| Crystal | System | Method | Isotropic ¹¹B hyperfine coupling constant [MHz] | b(¹¹B) (A∥ = a + 2b) [MHz] | ¹¹B quadrupolar coupling constant C_Q [MHz] | Integrated spin magnetization in the atom's Voronoi volume [electrons] |
|---|---|---|---|---|---|---|
| zinc-blende BN | carbon-oxygen pair (C_B–O_N), charge -1, spin 1/2, about Cs symmetry, nucleus: B with 1 O at 1.52 Å, 2 N at 1.57 Å and 1 C at 1.58 Å, 1.58 Å from the atom with the most spin | DD-PBE0 on HSE06 geometries | -13.9 | -1.50 | -1.66 | -0.004 |